Calculated properties

Si(100) 2×1 with both atoms of every dimer bearing one Br, etch step (*Si)2SiBr2 + Br(g) → (*Si)SiBr3 + *Si• (Br• breaking the Si-Si back bond; once the site has reacted with 1 Br2), 1.18 nm² supercell by HSE06-D3(BJ)//r²SCAN+rVV10 (remark: not checked against measurements; includes the strain of a crowded layer; its electronic state is in doubt; one ligand starts as a bridge to another atom; other bonds change too; without the halogen atom's spin-orbit coupling) → binding energy of the reactant on the surface before reaction (negative if bound) -0.39 eV